Calculations on cubic aluminium arsenide in F-43m, no. 216 ((111)[11-2] shear superimposed on a constant hydrostatic tensile stress of 2 GPa, other stress components relaxed, stress and strain relative to the hydrostatic state) with RPBE yield a true shear stress (at 1.4% shear strain) of 0.44 GPa, a true shear stress (at 3.5% shear strain) of 1.08 GPa, a true shear stress (at 7% shear strain) of 2.04 GPa, a true shear stress (at 10.5% shear strain) of 2.88 GPa, a true shear stress (at 14% shear strain) of 3.60 GPa and a true shear stress (at 17.5% shear strain) of 4.22 GPa.